{"formula": "tetragonal Sc4SiSe3", "sg": "I4/mmm", "case": "uniaxial [100] strain of +2%", "xc": "DFT-r2SCAN", "lattice constant c [Å]": 10.98, "density [g/cm³]": 4.454, "mean distance to the nearest neighbour [Å]": 2.678, "shortest distance from Si to its first shell of neighbours [Å]": 2.611, "longest distance from Si to its first shell of neighbours [Å]": 2.779, "mean transverse strain [%]": -0.280}
{"formula": "cubic Cd2Y", "sg": "Fd-3m", "xc": "DFT-PBEsol", "lowest optical phonon at the zone centre (negative if imaginary) [cm⁻¹]": 52.91, "electron-phonon coupling constant λ": 0.562, "electrons' mean free path at 300 K [nm]": 3.090}
{"formula": "tetragonal YV2Ga2", "sg": "I4/mmm", "xc": "HISS", "remark": "without LO-TO splitting", "highest zone-center phonon frequency [cm⁻¹]": 284}
{"formula": "monoclinic Ta2Se3", "sg": "P2_1/m", "case": "-2% (010) biaxial strain", "xc": "DFT-PBEsol", "volume [Å³ per atom]": 19}
{"formula": "monoclinic CaSbN", "sg": "P2_1/m", "xc": "PET-OMAD-S (machine-learned potential)", "volume [Å³ per atom]": 20}
{"formula": "trigonal Hg4Se3Te", "sg": "P3m1", "xc": "DFT-r2SCAN", "lowest optical phonon at the zone centre (negative if imaginary) [cm⁻¹]": 15.78}
{"formula": "hexagonal YNi2Al", "sg": "P6_3/mmc", "xc": "DFT-HSE06", "formation energy [eV per atom]": -0.6}
{"formula": "monoclinic Sn2Pb2STe2Se", "sg": "Pm", "xc": "r2SCAN+rVV10", "density [g/cm³]": 6.962, "mean distance to the nearest neighbour [Å]": 2.807, "lattice constant a [Å]": 4.650, "lattice constant b [Å]": 4.336, "lattice constant c [Å]": 12.04, "β of the conventional cell [°]": 90.59}
{"formula": "ZnAu2Al", "sg": "P63/mmc", "xc": "DFT-PBEsol", "bulk modulus [GPa]": 129}
{"formula": "trigonal SrSn2Te3", "sg": "P-3m1", "xc": "DFT (LDA)", "calculated band gap [eV]": 0.5}
{"formula": "Hf4CuGeN2", "sg": "P-6m2", "xc": "LAK", "remark": "doubtful: it includes the strain energy of another functional's geometry", "formation energy [eV per atom]": -1.0}
{"formula": "orthorhombic ZnHgS2", "sg": "Pmn2_1", "xc": "PBEsol+D3(BJ)", "calculated smallest direct gap [eV]": 0.432}